Within r2SCAN+D4, H2SO4 in C2/c is found to have a density of 2.20 g/cm³ and an energy above competing phases of -32 meV/atom.
Within DFT-r2SCAN, A15 Mo3Ir is found to have a formation energy of -0.10 eV/atom.
Within DFT-r2SCAN, Li3Ni4TiO8 in C2/m is found to have a density of 5.12 g/cm³, an energy above competing phases of 23 meV/atom, a cohesive energy of 5.05 eV/atom and a states at Fermi level of 0.22 per eV per atom.
Na2S in Cmce was studied in DFT-r2SCAN, where its formation energy equals -1.19 eV/atom. In the lab, Na2S (Fm-3m) shows a formation enthalpy of -364.8 kJ/mol (298 K).
PaAl3 in Pm-3m was studied in DFT-r2SCAN, where its bulk modulus equals 99 GPa.
Within DFT-r2SCAN, CsAg3S2 in R-3m is found to have a calculated band gap of 3.00 eV.
Ni4TeS7 in R3 was studied in DFT-r2SCAN, where its calculated band gap equals 0.36 eV.
Within r2SCAN+D4, BiCdO2Cl in P21/m is found to have a density of 6.91 g/cm³ and an energy above competing phases of -17 meV/atom.
Ar3Rb2K4Te3 in I4/mmm was studied in DFT-r2SCAN, where its formation energy equals -0.90 eV/atom.
Within DFT-r2SCAN, Ti2TcSi in Fm-3m is found to have a formation energy of -0.54 eV/atom.
K3Li3P2 in R-3m was studied in LAK, where its density equals 1.59 g/cm³ and its energy above competing phases equals 28 meV/atom.
Within DFT-r2SCAN, Na3MoSe3 in R-3 is found to have a calculated least direct gap of 1.35 eV.
RbBi2BrF6 in C2/m was studied in r2SCAN+rVV10, where its density equals 6.51 g/cm³, its energy above competing phases equals 24 meV/atom and its cohesive energy equals 3.79 eV/atom.
PtAc6I10 in P-1 was studied in r2SCAN+rVV10, where its formation energy equals -1.59 eV/atom.
Within DFT-HSE06, MnCr4VS8 in P2/m is found to have a formation energy of -1.15 eV/atom.
LuMnGe in Pnma was studied in DFT-r2SCAN, where its largest atomic moment equals 3.68 μB, its magnetisation equals 0.00 T, its size of the spin polarisation at Fermi level equals 0.0 % and its lead of parallel spins over the best other order equals -72 meV per magnetic atom.
BaAl2S4 in Ama2 was studied in an optimally tuned hybrid (PBE-based), where its tuned share of exact exchange at short range equals 36.8 % and its spread of the Wannier function that it's tuned on equals 2.16 Å².
LaSiP3 in P1 was studied in DFT-r2SCAN, where its formation energy equals -0.82 eV/atom.
Th6Pb2C in I4/mmm was studied in r2SCAN+rVV10, where its density equals 12.05 g/cm³, its cohesive energy equals 6.08 eV/atom and its states at Fermi level equals 1.092 per eV per atom.
Ni2MnTeO6 in R3 was studied in DFT-r2SCAN, where its density equals 6.12 g/cm³ and its cohesive energy equals 4.52 eV/atom.
UPdSb2 in P4/nmm was studied in DFT-r2SCAN, where its volume equals 23.7 Å³/atom.
KMgAs in P4/nmm was studied in DFT-HSE06, where its calculated least direct gap equals 1.99 eV.
Within DFT-PBE, Pd2O3 in R-3c is found to have a net magnetic moment of 0.00 μB/atom.
Y2O3 in R-3 was studied in DFT-HSE06, where its calculated least direct gap equals 5.73 eV. Measurements on Y2O3 (Ia-3) find a band gap of 5.5 eV.